We ran transition-state theory on r2SCAN+rVV10 on the reaction [C2H3O2]* + HfCl4 → Cl* + [C2H3O2]HfCl3* at a full inhibitor layer of acetic acid (bound by AcOH + OH* → C2H3O2* + H2O; 5.4 per nm²) on amorphous Al₂O₃ surface with an OH density of 7.2 nm⁻² (1.11 nm² supercell, gas pressure 10 Pa) (remark: not checked against measurements; one patch of a glass that a learned potential made; the reference layer relaxed to a lower form; the slab has a lower form; with estimated vibrations) and found that its activation energy of the reaction from the adsorbed state, from the local Arrhenius slope at 250 °C is 2.12 eV, its log10 of the prefactor of the reaction from the adsorbed state in s⁻¹ at 250 °C is 13.1, its log10(k/s⁻¹) from the adsorbed state at 250 °C is -7.3, its decadic logarithm of the reverse reaction rate constant, k in s⁻¹, at 250 °C is 12.6 and its log10 of the forward rate per site in s⁻¹ at 250 °C, ignoring the reverse reaction is -7.3.

We ran transition-state theory on rev-vdW-DF2//r2SCAN+rVV10 on the reaction [I]* + Ru(EtCp)2 → EtCp* + [I]Ru(EtCp) (Ru(EtCp)2 = bis(ethylcyclopentadienyl)ruthenium) at a full inhibitor layer of iodoethane (bound by EtI → C2H4* + I* + ½ H2; 2.5 per nm²) on clean Ru(0001) surface (1.57 nm² supercell, gas pressure 10 Pa) (remark: not checked against measurements; from a constrained structure, not a true saddle; with estimated vibrations) and found that its base-10 logarithm of the per-site net rate in s⁻¹ at 150 °C, assuming no competing reactions is -34.9, its base-10 logarithm of the per-site net rate in s⁻¹ at 250 °C, assuming no competing reactions is -27.7 and its base-10 logarithm of the per-site net rate in s⁻¹ at 350 °C, assuming no competing reactions is -22.8.

When Se(P) in indium(III) phosphide (1×10²⁰ cm⁻³ of defects in the +1 charge state, neglecting phonon-carrier scattering) is calculated with HSE06 (partly with r2SCAN force constants) + T-matrix and Boltzmann transport (remark: the same calculation in r2SCAN missed its lab check on dopants that give free carriers; the defect's scattering is probably a little low), the lattice contribution to the thermal conductivity at 200 K is 54.3 W m⁻¹ K⁻¹, the lattice contribution to the thermal conductivity at 400 K is 29.2 W m⁻¹ K⁻¹ and the lattice contribution to the thermal conductivity at 600 K is 19.6 W m⁻¹ K⁻¹.

When Pdᵢ in aluminum nitride is calculated with HSE06 (remark: a lower state may be missing; less sure for a partly filled d or f shell; the host's gap may be too narrow; this method missed its lab check), the transition level ε(+2/+1) measured from the VBM is 1.32 eV, the transition level ε(+2/+1) measured down from the CBM is 4.28 eV, the transition level ε(+1/0) measured from the VBM is 1.79 eV and the transition level ε(+1/0) measured down from the CBM is 3.81 eV.

We ran RPBE//rev-vdW-DF2 on C2H2 adsorbed on Mo(110) (remark: the same calculation in rev-vdW-DF2 missed its lab check on binding energies) and found that its adsorption free energy in the harmonic approximation at 200 °C and 10 Pa is -2.17 eV, its adsorption free energy in the harmonic approximation at 300 °C and 10 Pa is -1.91 eV and its adsorption free energy in the harmonic approximation at 400 °C and 10 Pa is -1.65 eV.

We ran r²SCAN on SnO2 (P42/mnm) with Si on 3.12% of the Sn sites (8.6×10²⁰ cm⁻³) (periodic array of neutral dopants, at the undoped r2SCAN lattice) (remark: not checked against measurements) and found that its direction-averaged linear strain of the lattice at zero stress is -0.398 %, its lattice strain Δc/c₀ at zero stress is -0.500 %, its stress-free strain perpendicular to c is -0.347 %, its dopant lattice expansion coefficient β = (Δa/a)/N is -4.62 Å³ and its calculated Eg(strained) − Eg(unstrained) for the dopant-induced lattice strain alone is 0.143 eV.

When interstitial H near the interface of pseudomorphic Si0.5Ge0.5 on Si(001) (8.1 Å into the Si0.5Ge0.5 from interface 1, bonded to 1 Ge + 1 Si at charge +1, bonded to 1 Si at charge -1) is calculated with HSE06 (remark: one site in one model), the M_tot (spin) for charge state +1 is 0.00 μ_B, the shortest bond length of the H atom, to Si, charge state +1 is 1.561 angstrom and the intrinsic atomic orbital charge, H atom, q = +1 is -0.11 e.

We ran r2SCAN on r2SCAN+rVV10 geometries on one NO molecule in a-SiOCN containing 11 at.% H (Si₄₀O₄₀N₁₈C₁₀H₁₄ cell) (bottleneck geometry for a single cell: centre to nearest atom of the empty glass 1.88 Å, shortest guest–glass separation N···H 2.02 Å) (remark: not checked against measurements; the glass is a bond-switching model; the search can miss sites where the gas takes an electron or reacts; the gas only turns or shifts at the saddle) and found that its activation energy of permeability (peak of the lowest-barrier path across the glass, gas-phase reference) is 0.24 eV and its diffusion activation energy ED (maximum along the most favourable pathway through the glass, measured from the most stable site) is 0.39 eV.

We ran LAK with a full core hole on r2SCAN geometries on an O atom (of a hydroxyl; neighbours Ga at 1.84 Å (which has 4 O), Ga at 1.87 Å (5 O); H at 1.006 Å; 1.01 Å from the defect) at interstitial H (charge +1; as a hydroxyl; nearest metals Ga at 2.3 Å, Ga at 2.4 Å, Ga at 2.4 Å, Ga at 2.8 Å and Ga at 3.0 Å) in am-Ga₂O₃ (1 eV line broadening, absolute energy scale set by the measured peak of ZnO) (remark: such values missed their lab check; a learned potential made the glass) and found that its E_onset (O K-edge, σ = 0.25 Mb) is 534.38 eV, its centre of gravity of the oxygen K-edge X-ray absorption spectrum over 528–548 eV is 540.07 eV, its energy of the 1st of 2 peaks in the oxygen K-edge X-ray absorption spectrum is 537.3 eV and its energy position of oxygen K-edge XANES peak 2 of 2 is 540.3 eV.

We ran rev-vdW-DF2 on the reaction CH3N* → CH3* + N* on Ni(111) (remark: not checked against measurements) and found that its ΔEr (each adsorbed species calculated separately) is 0.43 eV.

When an O atom (neighbours Ga at 1.83 Å (which has 5 O), Ga at 1.88 Å (5 O), Zn at 1.93 Å (5 O); 3.88 Å from the defect) at interstitial H (charge -1; as H on metal; nearest metals Zn at 1.6 Å, Ga at 2.2 Å, Ga at 2.4 Å, Ga at 2.9 Å and Ga at 3.0 Å) in amorphous GaZnO_x (Ga/Zn = 1/1) is calculated with HSE06 ΔSCF on r2SCAN geometries (remark: not checked against measurements; a learned potential made the glass; usually not the lowest form at this charge; without the cell's charged background, about 0.2 eV higher per unit of positive charge), the EB(O 1s) − ⟨EB(O 1s, defect-free film)⟩ is -0.91 eV.

When the reaction Si-H* + Hf(MeCp)2Me2 → Si-Hf(MeCp)2Me* + CH4 (Hf(MeCp)2Me2 = dimethylbis(methylcyclopentadienyl)hafnium) on Si(100)-(2×1), with one H on each dimer atom (1.18 nm² cell, gas at 10 Pa) is calculated with transition-state theory on ωB97M-V//r2SCAN+rVV10 (remark: r2SCAN+rVV10 missed its lab check on sticking probabilities; crowded by its periodic images), the activation energy of the reaction from the adsorbed state, from the local Arrhenius slope at 250 °C is 1.26 eV and the log10(k/s⁻¹) from the adsorbed state at 250 °C is -0.4.

When Mo(NH₂)(CO)₂_ads → Mo(NH₂)(CO)_ads + CO_ads on Mo₂N(001) (β phase, Mo/N surface termination) is calculated with harmonic transition-state theory on RPBE//rev-vdW-DF2, the log₁₀(k_−1/s⁻¹), reverse step, per site with θ = 1 for each reacting adsorbate, T = 300 °C is 5.6.

We ran ωB97M-V//r2SCAN+rVV10 on H₂/m-HfO₂(1̄11), hydroxylated (terminal OH: 2.3 nm⁻², bridging OH: 2.3 nm⁻², H₂O: 2.3 nm⁻²) (associative (non-dissociative) adsorption at 0.76 nm⁻²) (remark: not checked against measurements) and found that its ΔE_ads (negative means binding) is -0.15 eV.

We ran binary-encounter-Bethe (BEB) theory on Hartree-Fock orbitals with an ωB97M-V threshold on gaseous SiH2 (name: silylene) (remark: not checked against measurements) and found that its ⟨σ_ion v⟩ for Maxwellian electrons at kT_e = 2 eV is 3e-16 m³/s, its ⟨σ_ion v⟩ for Maxwellian electrons at kT_e = 3 eV is 2e-15 m³/s, its ⟨σ_ion v⟩ for Maxwellian electrons at kT_e = 5 eV is 1.1e-14 m³/s and its ⟨σ_ion v⟩ for Maxwellian electrons at kT_e = 10 eV is 4.5e-14 m³/s.

When anatase TiO₂ with gallium replacing 3 of the titanium atoms and 1 gallium interstitial in every 16 formula units (most stable of the configurations tested, unstressed) is calculated with HSE06 on r2SCAN+rVV10 geometries (remark: the same calculation in r2SCAN+rVV10 missed its lab check; the rutile cell can't hold a distortion that may lower it; these methods wrongly put other TiO2 phases below rutile), the energy relative to rutile is -30.0 meV per formula unit.